Crystal	Symmetry	Case	Theory	Remark	Result
purple plague (AuAl2)	Fm-3m	argon trapped by the aluminum vacancy, Ar coordinated by 4 Au and 6 Al, vacancy formation energy included, Ar referenced to Ar gas and removed Al to elemental Al	RPBE on rescaled r2SCAN geometries	not checked against measurements	dissolution energy neglecting zero-point vibrations 5.34 eV; energy of solution corrected for zero-point vibrations using r2SCAN frequencies 5.37 eV
AlN (P63mc) at a doping level of 1.3×10²¹ cm⁻³ (2.78% substitution of N by Sb)	-	periodic charge-neutral doping, pristine r2SCAN lattice constants, SOC not included	LAK on r2SCAN geometries	not checked against measurements	number of mobile carriers per dopant in the bands of the host 0.00
short-circuited metal-insulator-metal stack (metal: Pt(111), insulator: wurtzite AlN(0001))	-	8 cation planes thick, fcc Pt strained to fit the film, abrupt single-domain model, with 1/3 N added for each outermost cation at its top interface, polarized toward the top interface	PBEsol with a finer k-mesh on r2SCAN+rVV10 geometries	the same calculation in HSE06 missed its lab check; an electrode reconstructed	Φn (P pointing away from the interface) 2.98 eV; electron Schottky barrier height with polarization pointing toward the interface 2.55 eV; Schottky barrier for holes ΦBp (P away from the contact) 1.23 eV; p-type Schottky barrier with polarisation pointing towards the interface 1.65 eV
monoclinic zirconia	-	Ge–F complex (Ge_{Zr}–F_{i}), charge 0, spin 1/2, about C1 symmetry, nucleus: F with 3 Zr at 2.15 to 2.64 Å and 3 O at 2.40 to 2.46 Å, part of the defect, 2.4 Å from the atom with the most spin	PBEsol on HSE06 geometries	a lower, rearranged state exists	Voronoi spin population of the atom 0.001 electrons
RuTi	Pm-3m	vacancy-mediated migration of Zr, substitutional on the Ti site, paired with a Ti vacancy, chemical potentials limited by the elemental phases or spontaneous vacancy formation, competing compounds neglected	RPBE on r2SCAN geometries	the same calculation in r2SCAN missed its lab check; an upper bound; diffusion in real samples may be far faster	activation energy of diffusion with equilibrium vacancies, Ru-rich 4.20 eV; activation energy of diffusion with equilibrium vacancies, Ti-rich 5.68 eV
the aqueous equilibrium [Co(C3H3O4)(H2O)5]²⁺ ⇌ [Co(C3H2O4)(H2O)4]⁺ + H2O + H⁺	-	ligand, in any protonation state: malonate	ωB97M-V/C-PCM//B3LYP-D4 with no outer waters and a literature proton hydration energy	the same calculation in ωB97M-V/SMD missed its lab check	pK_a at 25 °C -9.6
amorphous Ta2O5	-	one Kr atom, at one cell's lowest site, centred 3.22 Å from the nearest atom of the undisturbed glass, closest contact Kr to O 3.25 Å	r2SCAN on r2SCAN+rVV10 geometries	not checked against measurements; a learned potential made the glass	dissolution energy (referenced to the free gas, negative if favorable) -0.01 eV
Pb-doped 3C-SiC (F-43m) with 3.12% of the C sites substituted (1.5×10²¹ cm⁻³)	-	periodic charge-neutral doping, pristine r2SCAN lattice constants, SOC not included	HSE06 on r2SCAN geometries	not checked against measurements; the valence band edge is ill-defined	calculated mean energy of the second-lowest impurity band in the gap above the valence band edge 1.14 eV; calculated E_min − E_VBM of the second-lowest impurity band in the gap 0.95 eV; calculated top of the second-lowest impurity-state band lying in the gap relative to the valence band maximum 1.29 eV; fractional occupancy of the second-lowest impurity band within the band gap 100 %; on-site Pb contribution to the second-lowest impurity band in the forbidden gap 31 %; projection onto Pb's neighbours of the second-lowest in-gap impurity band 21 %